At the HSE06 level, a manganese-on-germanium substitution in rutile germanium(IV) oxide [No. 136] (charge -1, spin 2, about D2h symmetry, nucleus: O with 3 Ge at 1.84 to 1.90 Å, 4.4 Å from the atom with the most spin, mean of 2 alike) shows a ¹⁷O principal hyperfine coupling constant (smallest in magnitude) of -2.58 MHz, a ¹⁷O A-tensor eigenvalue of intermediate magnitude of -2.61 MHz, a principal component of A(¹⁷O) with the largest absolute value of -3.29 MHz and a core-polarization contribution to the ¹⁷O isotropic hyperfine coupling constant of 0.05 MHz.
According to HSE06, Al on Hf's site next to La on Hf's site in monoclinic HfO2 [P21/c] (charge -1, spin 1/2, about C1 symmetry, nucleus: O with 1 O at 2.11 Å and 3 Hf at 2.12 to 2.15 Å, 2.11 Å from the atom with the most spin) (remark: this charge is never the stable one) has a ¹⁷O principal hyperfine coupling constant (smallest in magnitude) of 3.12 MHz, a ¹⁷O A-tensor eigenvalue of intermediate magnitude of 3.60 MHz, a principal component of A(¹⁷O) with the largest absolute value of -235 MHz and a core-polarization contribution to the ¹⁷O isotropic hyperfine coupling constant of 68.0 MHz.
According to HSE06, a defect pair of fluorine at an interstitial site and a nitrogen-on-oxygen substitution in monoclinic zirconium(IV) oxide (charge -1, spin 1/2, on the O site with 3 Zr at a mean 2.09 Å, about C1 symmetry, nucleus: O with 4 Zr at 2.13 to 2.33 Å, 2.67 Å from the atom with the most spin) (remark: this charge is never the stable one) has a ¹⁷O principal hyperfine coupling constant (smallest in magnitude) of -9.28 MHz, a ¹⁷O A-tensor eigenvalue of intermediate magnitude of -9.43 MHz, a principal component of A(¹⁷O) with the largest absolute value of -20.9 MHz and a core-polarization contribution to the ¹⁷O isotropic hyperfine coupling constant of 2.80 MHz.
At the HSE06 level, a manganese-on-hafnium substitution in ordered Hf$_{0.5}$Zr$_{0.5}$O$_{2}$ [No. 7] (polar orthorhombic phase, Hf and Zr in alternate (001) planes, charge 0, spin 3/2, about C1 symmetry, nucleus: O with 1 Mn at 2.05 Å, 2 Zr at 2.15 to 2.41 Å and 1 Hf at 2.29 Å, 2.05 Å from the atom with the most spin) shows a ¹⁷O principal hyperfine coupling constant (smallest in magnitude) of -1.14 MHz, a ¹⁷O A-tensor eigenvalue of intermediate magnitude of -1.62 MHz, a principal component of A(¹⁷O) with the largest absolute value of 6.47 MHz and a core-polarization contribution to the ¹⁷O isotropic hyperfine coupling constant of -1.51 MHz.